First-principles data

PtTiSe2Te2 (P-3m1), at 3 GPa by rev-vdW-DF2 -> N(E) within ~0.2 eV of EF 0.597 states/eV per atom, spin polarization near the Fermi level 35.12 %, maximum atom-resolved spin moment 0.264 Bohr magnetons
AuInSe2 (P3m1) by DFT-PBEsol -> N(E) within ~0.2 eV of EF 0.192 states/eV per atom
ScNbVMo (Pm) by vdW-DF-cx -> N(E) within ~0.2 eV of EF 1.266 states/eV per atom, average Fermi velocity 2.841 10⁵ m/s
NbMoRu2 (P4/mmm), +0.75% biaxial strain in the (100) plane by DFT-PBEsol -> N(E) within ~0.2 eV of EF 1.108 states/eV per atom, total energy per atom referenced to zero strain 2.463 meV atom⁻¹, mean in-plane stress σ∥ (positive = tensile) 3.413 GPa
α-AuO2F6, -2% uniaxial strain along [100] by r2SCAN+D3(BJ) (remark: doubtful: the average over energy may be far from the value at the Fermi level itself, and can even change the other way) -> N(E) within ~0.2 eV of EF 0.680 states/eV per atom
BiInOTe (P4/nmm) by optB88-vdW -> N(E) within ~0.2 eV of EF 0.400 states/eV per atom
vanadium(III) oxybromide, free-standing 2D crystal, +1.5% biaxial strain in its plane by DFT-PBEsol -> N(E) within ~0.2 eV of EF 0.791 states/eV per atom, spin polarization near the Fermi level 98.67 %, maximum atom-resolved spin moment 1.495 Bohr magnetons, total energy per atom referenced to zero strain 4.686 meV atom⁻¹, average in-plane stress (tensile positive) 2.383 N/m
Co5Ru (C2/m), -2% biaxial strain in the (100) plane by DFT-PBEsol -> N(E) within ~0.2 eV of EF 1.532 states/eV per atom, spin polarization near the Fermi level -20.07 %, maximum atom-resolved spin moment 1.507 Bohr magnetons, total energy per atom referenced to zero strain 15.33 meV atom⁻¹, mean in-plane stress σ∥ (positive = tensile) -11.62 GPa